Calculated properties

Calculations on TDMAH/NiO(100) (clean surface) (associative (non-dissociative) adsorption at 0.73 nm⁻²) with r²SCAN+rVV10 (remark: no Hubbard U) yield a shortest bond from adsorbate Hf to surface Ni of 2.79 Å, a shortest bond from adsorbate N to surface Ni of 2.08 Å, a shortest bond from adsorbate Hf to surface O of 2.18 Å, a largest change in Hf-N bond length on adsorption of 0.144 Å, a largest change in C-N bond length on adsorption of 0.020 Å and a largest change in C-H bond length on adsorption of -0.014 Å.